Calculated properties

Within DFT-r2SCAN, Fe2Hf3 in P4/mmm is found to have a magnetic moment of 0.00 μB per atom.